Computed values

formula, symmetry, observed, method, result
β-As2Te3, -, "As2Te3 (monoclinic, C2/m): density 6.25 g/cm³", r2SCAN+D4, density 6.20 g/cm³; energy above competing phases 19 meV/atom
triclinic Co2O7V2, No. 2, -, r²SCAN, net magnetic moment 0.00 μB/atom